Simulation summary

Boltzmann equation in r²SCAN+rVV10 gives Sb3ScTe6 in #12 (temperature: 300) (remark: relaxed again to a volume 8% larger than its try's) a mean lattice thermal conductivity at 300 K by the Boltzmann equation in r2SCAN of 1.34 W/(m K), a lattice thermal conductivity in r2SCAN with dispersion forces at 300 K in the worst direction of 0.60 W/(m K), a ratio of the best direction's lattice thermal conductivity to the worst's at 300 K by the Boltzmann equation in r2SCAN of 2.96, a mean width of the phonons, as a share of their frequency, in r2SCAN with dispersion forces at 300 K of 2.3 % and a share of the lattice thermal conductivity that is tunnelling between modes at 300 K by the Boltzmann equation in r2SCAN of 11.14 %.

Boltzmann equation in r²SCAN gives IrP2 in #14 (temperature: 300) a mean lattice thermal conductivity at 300 K by the Boltzmann equation in r2SCAN of 51.18 W/(m K), a lattice thermal conductivity in its worst direction at 300 K by the Boltzmann equation in r2SCAN of 46.23 W/(m K), a ratio of the best direction's lattice thermal conductivity to the worst's at 300 K by the Boltzmann equation in r2SCAN of 1.16, a mean width of the phonons, as a share of their frequency, in r2SCAN at 300 K of 0.3 % and a share of the lattice thermal conductivity that is tunnelling between modes at 300 K by the Boltzmann equation in r2SCAN of 0.19 %.

Boltzmann equation in r²SCAN+rVV10 predicts that pyrite-type CdSe2 (temperature: 300) has a mean lattice thermal conductivity at 300 K by the Boltzmann equation in r2SCAN of 1.70 W/(m K), a lattice thermal conductivity in its worst direction at 300 K by the Boltzmann equation in r2SCAN of 1.70 W/(m K), a ratio of the best direction's lattice thermal conductivity to the worst's at 300 K by the Boltzmann equation in r2SCAN of 1.00, a mean width of the phonons, as a share of their frequency, at 300 K by the Boltzmann equation in r2SCAN of 4.52 % and a share of the lattice thermal conductivity that is tunnelling between modes at 300 K by the Boltzmann equation in r2SCAN of 13.16 %.

Boltzmann equation in r²SCAN+rVV10 gives HgTe6 in C2 (temperature: 300) a mean lattice thermal conductivity at 300 K by the Boltzmann equation in r2SCAN of 0.77 W/(m K), a lattice thermal conductivity in its worst direction at 300 K by the Boltzmann equation in r2SCAN of 0.58 W/(m K), a ratio of the best direction's lattice thermal conductivity to the worst's at 300 K by the Boltzmann equation in r2SCAN of 1.73, a mean width of the phonons, as a share of their frequency, at 300 K by the Boltzmann equation in r2SCAN of 3.12 % and a share of the lattice thermal conductivity that is tunnelling between modes at 300 K by the Boltzmann equation in r2SCAN of 9.66 %.

Boltzmann equation in r²SCAN predicts that Al2GaS5Tl in #33 (temperature: 300) has a mean lattice thermal conductivity at 300 K by the Boltzmann equation in r2SCAN of 0.47 W/(m K), a lattice thermal conductivity in its worst direction at 300 K by the Boltzmann equation in r2SCAN of 0.36 W/(m K), a ratio of the best direction's lattice thermal conductivity to the worst's at 300 K by the Boltzmann equation in r2SCAN of 1.65, a mean width of the phonons, as a share of their frequency, in r2SCAN at 300 K of 7.0 % and a share of the lattice thermal conductivity that is tunnelling between modes in r2SCAN at 300 K of 49 %.

Boltzmann equation in r²SCAN+rVV10 predicts that Cu2LiTaTe4 in #111 (temperature: 300) has a mean lattice thermal conductivity at 300 K by the Boltzmann equation in r2SCAN of 5.11 W/(m K), a lattice thermal conductivity in its worst direction at 300 K by the Boltzmann equation in r2SCAN of 3.22 W/(m K), a ratio of the best direction's lattice thermal conductivity to the worst's at 300 K by the Boltzmann equation in r2SCAN of 1.88, a mean width of the phonons, as a share of their frequency, at 300 K by the Boltzmann equation in r2SCAN of 1.74 % and a share of the lattice thermal conductivity that is tunnelling between modes at 300 K by the Boltzmann equation in r2SCAN of 0.78 %.

Boltzmann equation in r²SCAN gives Ag2O3Si in #19 (temperature: 300) a mean lattice thermal conductivity at 300 K by the Boltzmann equation in r2SCAN of 1.49 W/(m K), a lattice thermal conductivity in its worst direction at 300 K by the Boltzmann equation in r2SCAN of 1.09 W/(m K), a ratio of the best direction's lattice thermal conductivity to the worst's at 300 K by the Boltzmann equation in r2SCAN of 1.85, a mean width of the phonons, as a share of their frequency, in r2SCAN at 300 K of 4.3 % and a share of the lattice thermal conductivity that is tunnelling between modes in r2SCAN at 300 K of 29 %.

Boltzmann equation in r²SCAN+rVV10 predicts that Mg2S4Sn in #10 (temperature: 300) has a mean lattice thermal conductivity at 300 K by the Boltzmann equation in r2SCAN of 2.56 W/(m K), a lattice thermal conductivity in r2SCAN with dispersion forces at 300 K in the worst direction of 1.37 W/(m K), a ratio of the lattice thermal conductivity in r2SCAN with dispersion forces at 300 K in the best direction to that in the worst of 3, a mean width of the phonons, as a share of their frequency, in r2SCAN with dispersion forces at 300 K of 2.6 % and a share of the lattice thermal conductivity that is tunnelling between modes at 300 K by the Boltzmann equation in r2SCAN of 16.92 %.

Boltzmann equation in r²SCAN gives BeNO2P in #9 (temperature: 300) a mean lattice thermal conductivity at 300 K by the Boltzmann equation in r2SCAN of 52.28 W/(m K), a lattice thermal conductivity in r2SCAN at 300 K in the worst direction of 47.4 W/(m K), a ratio of the best direction's lattice thermal conductivity to the worst's at 300 K by the Boltzmann equation in r2SCAN of 1.26, a mean width of the phonons, as a share of their frequency, at 300 K by the Boltzmann equation in r2SCAN of 0.50 % and a share of the lattice thermal conductivity that is tunnelling between modes at 300 K by the Boltzmann equation in r2SCAN of 0.00 %.

Boltzmann equation in r²SCAN+rVV10 predicts that Lu2S2Te in #71 (temperature: 300) has a mean lattice thermal conductivity at 300 K by the Boltzmann equation in r2SCAN of 4.70 W/(m K), a lattice thermal conductivity in its worst direction at 300 K by the Boltzmann equation in r2SCAN of 3.28 W/(m K), a ratio of the best direction's lattice thermal conductivity to the worst's at 300 K by the Boltzmann equation in r2SCAN of 1.74, a mean width of the phonons, as a share of their frequency, in r2SCAN with dispersion forces at 300 K of 4.1 % and a share of the lattice thermal conductivity that is tunnelling between modes at 300 K by the Boltzmann equation in r2SCAN of 1.66 %.

Boltzmann equation in r²SCAN gives LiNbSeTe in #186 (temperature: 300) a mean lattice thermal conductivity at 300 K by the Boltzmann equation in r2SCAN of 6.00 W/(m K), a lattice thermal conductivity in r2SCAN at 300 K in the worst direction of 1.51 W/(m K), a ratio of the lattice thermal conductivity in r2SCAN at 300 K in the best direction to that in the worst of 5.5, a mean width of the phonons, as a share of their frequency, in r2SCAN at 300 K of 2.4 % and a share of the lattice thermal conductivity that is tunnelling between modes at 300 K by the Boltzmann equation in r2SCAN of 1.21 %.

Boltzmann equation in r²SCAN predicts that BaBi2O12Si3Te in #198 (temperature: 300) has a mean lattice thermal conductivity at 300 K by the Boltzmann equation in r2SCAN of 1.64 W/(m K), a lattice thermal conductivity in its worst direction at 300 K by the Boltzmann equation in r2SCAN of 1.64 W/(m K), a ratio of the best direction's lattice thermal conductivity to the worst's at 300 K by the Boltzmann equation in r2SCAN of 1.00, a mean width of the phonons, as a share of their frequency, in r2SCAN at 300 K of 3.1 % and a share of the lattice thermal conductivity that is tunnelling between modes at 300 K by the Boltzmann equation in r2SCAN of 30.01 %.

Boltzmann equation in r²SCAN+rVV10 gives Bi3Te6Y in #166 (temperature: 300) a mean lattice thermal conductivity at 300 K by the Boltzmann equation in r2SCAN of 1.52 W/(m K), a lattice thermal conductivity in its worst direction at 300 K by the Boltzmann equation in r2SCAN of 0.66 W/(m K), a ratio of the best direction's lattice thermal conductivity to the worst's at 300 K by the Boltzmann equation in r2SCAN of 2.95, a mean width of the phonons, as a share of their frequency, at 300 K by the Boltzmann equation in r2SCAN of 1.83 % and a share of the lattice thermal conductivity that is tunnelling between modes at 300 K by the Boltzmann equation in r2SCAN of 8.55 %.

Boltzmann equation in r²SCAN gives BMnSi in #107 (temperature: 300, grain: 20) a mean lattice thermal conductivity at 300 K by the Boltzmann equation in r2SCAN of 34.66 W/(m K), a lattice thermal conductivity in its worst direction at 300 K by the Boltzmann equation in r2SCAN of 24.54 W/(m K), a ratio of the best direction's lattice thermal conductivity to the worst's at 300 K by the Boltzmann equation in r2SCAN of 1.62, a mean width of the phonons, as a share of their frequency, at 300 K by the Boltzmann equation in r2SCAN of 0.60 %, a share of the lattice thermal conductivity that is tunnelling between modes at 300 K by the Boltzmann equation in r2SCAN of 0.00 % and a mean lattice thermal conductivity in r2SCAN at 300 K in grains of 20 nm of 13.5 W/(m K).

Boltzmann equation in r²SCAN gives CuAu-ordered Ga0.5Al0.5N (temperature: 300, grain: 20) a mean lattice thermal conductivity at 300 K by the Boltzmann equation in r2SCAN of 145.12 W/(m K), a lattice thermal conductivity in its worst direction at 300 K by the Boltzmann equation in r2SCAN of 118.52 W/(m K), a ratio of the best direction's lattice thermal conductivity to the worst's at 300 K by the Boltzmann equation in r2SCAN of 1.34, a mean width of the phonons, as a share of their frequency, at 300 K by the Boltzmann equation in r2SCAN of 0.33 %, a share of the lattice thermal conductivity that is tunnelling between modes at 300 K by the Boltzmann equation in r2SCAN of 0.04 % and a mean lattice thermal conductivity in r2SCAN at 300 K in grains of 20 nm of 18.2 W/(m K).

Boltzmann equation in r²SCAN gives Mg11CdO12 in P-3m1 (temperature: 300) a mean lattice thermal conductivity at 300 K by the Boltzmann equation in r2SCAN of 18.39 W/(m K), a lattice thermal conductivity in r2SCAN at 300 K in the worst direction of 10.23 W/(m K), a ratio of the lattice thermal conductivity in r2SCAN at 300 K in the best direction to that in the worst of 2.2, a mean width of the phonons, as a share of their frequency, in r2SCAN at 300 K of 1.0 % and a share of the lattice thermal conductivity that is tunnelling between modes at 300 K by the Boltzmann equation in r2SCAN of 7.31 %.